Within HSE06, the C interstitial in β-yttrium(III) fluoride (remark: the guest may have taken a host atom's site; this charge state isn't settled) is found to have a C–Y nearest-neighbour bond length for charge -3 of 2.25 Å.